Computed values

LaRh3P [I4mm] / r²SCAN / mean net atomic charge of La from Bader analysis 1.58 e / mean net atomic charge of Rh from Bader analysis -0.48 e / mean net atomic charge of P from Bader analysis -0.15 e
Hf7B4C4 [Immm] / r²SCAN / mean net atomic charge of Hf from Bader analysis 1.86 e / mean net atomic charge of B from Bader analysis -1.11 e / mean net atomic charge of C from Bader analysis -2.15 e